DFT results

compound, case, method, restoring force F acting on the recoiling F atom at 7.74 fs [eV/Å], restoring force F acting on the recoiling F atom at 18.48 fs [eV/Å], restoring force F acting on the recoiling F atom at 36.38 fs [eV/Å], restoring force F acting on the recoiling F atom at 59.78 fs [eV/Å], restoring force F acting on the recoiling F atom at 88.37 fs [eV/Å]
"initially bare diamond(100), with symmetric dimers (2×1), then modified (added F: 15.8 per nm²)", "recoil ejection of F from the surface, single trajectory, topmost F bonded to 1 surface C atom and given 5.482 eV of kinetic energy along the outward normal, 1.01 nm² supercell, T = 0 K", r²SCAN molecular dynamics, 4.69, 3.52, 0.72, 0.28, 0.09